First-principles data

crystal; space group; method; remark; result
monoclinic Sr3Si2As4; C2/c; r2SCAN + spin-orbit coupling; The undoped crystal's own electrons and holes change the coefficient by 10 μV/K or more up to 10¹⁸ per cm³ at 900 K, and the second set's often at heavier doping and lower temperature too. Those values hang on the gap, and on giving electrons and holes the same relaxation time. r2SCAN usually makes a gap too narrow. HSE06 gives these bands a gap of 1.47 eV; Seebeck coeff. (intrinsic, 3rd most conductive direction, 900 K) 62 μV/K
orthorhombic NiTaP2; Pnma; r2SCAN + spin-orbit coupling; The undoped crystal's own electrons and holes change the coefficient by 10 μV/K or more up to 10²¹ per cm³ at 300 K, up to 10²¹ at 600 K and up to 10²¹ at 900 K, and the second set's often at heavier doping and lower temperature too. Those values hang on the overlap, and on giving electrons and holes the same relaxation time. r2SCAN can close a real gap; "S_a (undoped, 300 K) -2 μV/K; S_a (undoped, 600 K) -10 μV/K"
WMoS4; P-6m2; HSE06 + spin-orbit coupling; -; "S_a (undoped, 600 K) -238 μV/K; S_a (undoped, 900 K) -122 μV/K; intrinsic S_cc(600 K) 803 μV/K; intrinsic S_cc(900 K) 250 μV/K"
hexagonal In2SrN2; P6_3/mmc; r2SCAN + spin-orbit coupling; The undoped crystal's own electrons and holes change the coefficient by 10 μV/K or more up to 10¹⁹ per cm³ at 900 K, and the second set's often at heavier doping and lower temperature too. Those values hang on the gap, and on giving electrons and holes the same relaxation time. r2SCAN usually makes a gap too narrow. HSE06 gives these bands a gap of 1.12 eV; Seebeck coefficient S of the undoped material at room temperature -498 μV/K
orthorhombic HfCuTlSe3; Cmcm; r2SCAN + spin-orbit coupling; The undoped crystal's own electrons and holes change the coefficient by 10 μV/K or more up to 10¹⁸ per cm³ at 600 K and up to 10¹⁹ at 900 K, and the second set's often at heavier doping and lower temperature too. Those values hang on the gap, and on giving electrons and holes the same relaxation time. r2SCAN usually makes a gap too narrow. HSE06 gives these bands a gap of 1.19 eV; Seebeck coefficient S of the undoped material at 600 K 9 μV/K
orthorhombic MgSrBaSb2; Cmc2_1; HSE06 + spin-orbit coupling; -; undoped thermopower at 600 K with ∇T along b -70 μV/K
Sn3As2Te2S4; R-3m; r2SCAN + spin-orbit coupling; The undoped crystal's own electrons and holes change the coefficient by 10 μV/K or more up to 10¹⁸ per cm³ at 300 K, up to 10¹⁹ at 600 K and up to 10²⁰ at 900 K, and the second set's often at heavier doping and lower temperature too. Those values hang on the gap, and on giving electrons and holes the same relaxation time. r2SCAN usually makes a gap too narrow. HSE06 gives these bands a gap of 0.18 eV; "intrinsic S_cc(300 K) 61 μV/K; intrinsic S_cc(600 K) 158 μV/K; intrinsic S_cc(900 K) 114 μV/K"
alpha-V2O5; Pmmn; r2SCAN + spin-orbit coupling; -; "S_a (undoped, 900 K) -631 μV/K; intrinsic S_cc(900 K) 1078 μV/K"
monoclinic NbSeBr3; P2/c; HSE06 + spin-orbit coupling; -; Seebeck coeff. (intrinsic, 3rd most conductive direction, 900 K) -55 μV/K
orthorhombic bismuth indate; Pcca; r2SCAN + spin-orbit coupling; -; Seebeck coefficient S of the undoped material at 900 K -769 μV/K
orthorhombic PbCa3H2; Cmcm; r2SCAN + spin-orbit coupling; The undoped crystal's own electrons and holes change the coefficient by 10 μV/K or more up to 10¹⁸ per cm³ at 300 K, up to 10¹⁹ at 600 K and up to 10¹⁹ at 900 K, and the second set's often at heavier doping and lower temperature too. Those values hang on the gap, and on giving electrons and holes the same relaxation time. r2SCAN usually makes a gap too narrow. HSE06 gives these bands a gap of 0.26 eV; "undoped thermopower at 600 K with ∇T along b -137 μV/K; undoped thermopower at 900 K with ∇T along b -125 μV/K"
tetragonal AlGaZnTe4; I-4; r2SCAN + spin-orbit coupling; -; "S_a (undoped, 600 K) -148 μV/K; intrinsic S_cc(600 K) -6 μV/K"
hexagonal Ta7Cu3O19; P6_3/m; r2SCAN + spin-orbit coupling; The undoped crystal's own electrons and holes change the coefficient by 10 μV/K or more up to 10¹⁸ per cm³ at 900 K, and the second set's often at heavier doping and lower temperature too. Those values hang on the gap, and on giving electrons and holes the same relaxation time. r2SCAN usually makes a gap too narrow. In the DFT code and without spin-orbit coupling, HSE06 gives these bands a gap of 2.45 eV; Seebeck coefficient S of the undoped material at 600 K -914 μV/K
La2SnS5; Pbam; HSE06 + spin-orbit coupling; -; "S_a (undoped, 300 K) -100 μV/K; S_a (undoped, 600 K) 14 μV/K"
tetragonal Sr5Te4S; I4/mmm; HSE06 + spin-orbit coupling; -; Seebeck coefficient S of the undoped material at 900 K -436 μV/K
monoclinic In8Ba8O19; Cm; r2SCAN + spin-orbit coupling; The holes are so heavy that they may hop rather than move in bands, which the calculation assumes; Seebeck coefficient S of the undoped material at 900 K -982 μV/K
hexagonal Al5Mo; P6_322; HSE06 + spin-orbit coupling; -; "S_a (undoped, 300 K) 5 μV/K; intrinsic S_cc(900 K) -5 μV/K"
orthorhombic Rb2As3; Fmmm; HSE06 + spin-orbit coupling; -; "S_a (undoped, 600 K) 356 μV/K; S_a (undoped, 900 K) 234 μV/K; undoped thermopower at 600 K with ∇T along b 606 μV/K; undoped thermopower at 900 K with ∇T along b 435 μV/K; intrinsic S_cc(600 K) 3 μV/K; intrinsic S_cc(900 K) -38 μV/K"
o-trizirconium tetranitride; -; HSE06 + spin-orbit coupling; -; Seebeck coefficient S of the undoped material at 900 K 180 μV/K
orthorhombic discandium trisulfide; Fddd; r2SCAN + spin-orbit coupling; -; Seebeck coefficient S of the undoped material at 600 K -306 μV/K
orthorhombic Sr2Si; Pnma; r2SCAN + spin-orbit coupling; The undoped crystal's own electrons and holes change the coefficient by 10 μV/K or more up to 10¹⁸ per cm³ at 600 K and up to 10¹⁹ at 900 K, and the second set's often at heavier doping and lower temperature too. Those values, of which some even have their sign reversed, hang on the gap, and on giving electrons and holes the same relaxation time. r2SCAN usually makes a gap too narrow; Seebeck coefficient S of the undoped material at room temperature -374 μV/K
rhombohedral AgLaTeS; R-3m; r2SCAN + spin-orbit coupling; -; Seebeck coefficient S of the undoped material at 900 K -38 μV/K
orthorhombic CuZr2Ge4; Cmcm; r2SCAN + spin-orbit coupling; The undoped crystal's own electrons and holes change the coefficient by 10 μV/K or more up to 10²¹ per cm³ at 300 K, up to 10²¹ at 600 K and up to 10²¹ at 900 K, and the second set's often at heavier doping and lower temperature too. Those values hang on the overlap, and on giving electrons and holes the same relaxation time; undoped thermopower at 600 K with ∇T along b 19 μV/K
hexagonal SnKSb; P6_3mc; HSE06 + spin-orbit coupling; -; Seebeck coefficient S of the undoped material at room temperature -126 μV/K
orthorhombic In2GeS4; Pnma; HSE06 + spin-orbit coupling; -; Seebeck coefficient S of the undoped material at 600 K -639 μV/K
orthorhombic Ba2TeSe3; Immm; r2SCAN + spin-orbit coupling; The undoped crystal's own electrons and holes change the coefficient by 10 μV/K or more up to 10²¹ per cm³ at 300 K, up to 10²¹ at 600 K and up to 10²¹ at 900 K, and the second set's often at heavier doping and lower temperature too. Those values, of which some even have their sign reversed, hang on the overlap, and on giving electrons and holes the same relaxation time. r2SCAN can close a real gap. HSE06 gives these bands no gap; undoped thermopower at room temperature with ∇T along b -2 μV/K
Sr5Si2N6; C2/c; r2SCAN + spin-orbit coupling; -; Seebeck coefficient S of the undoped material at 900 K -709 μV/K
Sc2GeS4; Pnma; r2SCAN + spin-orbit coupling; -; Seebeck coefficient S of the undoped material at 600 K 58 μV/K
Bi2In2Se5; P-3m1; r2SCAN + spin-orbit coupling; The undoped crystal's own electrons and holes change the coefficient by 10 μV/K or more up to 10²⁰ per cm³ at 300 K, up to 10²¹ at 600 K and up to 10²¹ at 900 K, and the second set's often at heavier doping and lower temperature too. Those values, of which some even have their sign reversed, hang on the overlap, and on giving electrons and holes the same relaxation time. r2SCAN can close a real gap. HSE06 gives these bands no gap; intrinsic S_cc(300 K) -19 μV/K
hexagonal AlGaTe2; P-6m2; r2SCAN + spin-orbit coupling; The undoped crystal's own electrons and holes change the coefficient by 10 μV/K or more up to 10¹⁸ per cm³ at 900 K, and the second set's often at heavier doping and lower temperature too. Those values hang on the gap, and on giving electrons and holes the same relaxation time. r2SCAN usually makes a gap too narrow. HSE06 gives these bands a gap of 1.10 eV; Seebeck coefficient S of the undoped material at 900 K 6 μV/K
tetragonal Al3Ru4B2; P4/mmm; HSE06 + spin-orbit coupling; -; "S_a (undoped, 300 K) -1 μV/K; S_a (undoped, 600 K) 1 μV/K; S_a (undoped, 900 K) 6 μV/K; intrinsic S_cc(300 K) 0 μV/K; intrinsic S_cc(600 K) 0 μV/K; intrinsic S_cc(900 K) 1 μV/K"
monoclinic Ni2BaS4; P2_1/m; HSE06 + spin-orbit coupling; -; Seebeck coefficient S of the undoped material at 900 K -305 μV/K